First-principles data

[PBEsol] HfZrCSi in P4/mmm, No. 123: formation energy from the elements = -0.44 eV/atom